Computed values

Task: estimate the HSE06 hybrid DFT result for Pb2HgSeTe2 (I4/mmm, #139).
Answer: volume 32.2 Å³/atom